| formula | symmetry | theory | result |
|---|---|---|---|
| CaZn2P2 | P-3m1 | a calculation of effective masses (r2SCAN on HSE06's structure, without spin-orbit coupling) | hole effective mass in the lightest direction 0.33 m₀; effective hole mass mh* along the direction of largest mass 0.65 m₀; energy separation between the highest and second-highest valence bands at the VBM k-point 0.00 eV; minimum interband spacing to the next-higher band over near-edge electron states 1.52 eV; minimum VB1–VB2 splitting over states near the VBM 0.00 eV |
| WMoSe2S2 | P-6m2 | r2SCAN+D4 | hole effective mass in the lightest direction 0.68 m₀; effective hole mass mh* along the direction of largest mass 1.30 m₀; energy separation between the highest and second-highest valence bands at the VBM k-point 1.07 eV; mean in-plane effective mass of holes mh* 0.68 m₀ |
| GaAlO3 | R-3 | a calculation of effective masses (r2SCAN on HSE06's structure, without spin-orbit coupling) | hole effective mass in the lightest direction 1.97 m₀; effective hole mass mh* along the direction of largest mass 2.39 m₀; energy separation between the highest and second-highest valence bands at the VBM k-point 0.16 eV; minimum interband spacing to the next-higher band over near-edge electron states 2.81 eV; minimum VB1–VB2 splitting over states near the VBM 0.01 eV |
| beta-Ga2Se3 | - | a calculation of effective masses (r2SCAN on HSE06's structure, without spin-orbit coupling) | hole effective mass in the lightest direction 0.32 m₀; effective hole mass mh* along the direction of largest mass 4.99 m₀; energy separation between the highest and second-highest valence bands at the VBM k-point 0.23 eV; minimum interband spacing to the next-higher band over near-edge electron states 0.54 eV; minimum VB1–VB2 splitting over states near the VBM 0.15 eV; mean m* of the heavier charge carrier (r²SCAN) 0.78 m₀ |